Computed values

We ran r2SCAN with HSE06's shift on amorphous Si68Ca32 oxynitride with 58% N (remark: a learned potential made the glass) and found that its theoretical Tauc-plot optical bandgap is 4.82 eV and its RI at 633 nm is 1.869.

When amorphous Ta67Hf33 oxide is calculated with r2SCAN+rVV10 (remark: a learned potential made the glass), the mass density ρ$_m$ is 7.990 g/cm^3, the Young's modulus E is 101 GPa, the ⟨CN_cation⟩ is 5.93, the mean nearest-neighbour bond distance is 2.019 Å and the formation energy per atom (E$_{form}$) is -3.23 eV atom⁻¹.

When Si$_{0.48}$Y$_{0.36}$Al$_{0.16}$O$_{1.74}$ glass is calculated with DFT-r2SCAN (remark: a learned potential made the glass), the static relative permittivity ε$_r$ is 9.01.

We ran r2SCAN with HSE06's shift on Si$_{0.62}$B$_{0.23}$Zr$_{0.15}$O$_{1.885}$ glass (remark: a learned potential made the glass) and found that its theoretical Tauc-plot optical bandgap is 6.04 eV and its RI at 633 nm is 1.566.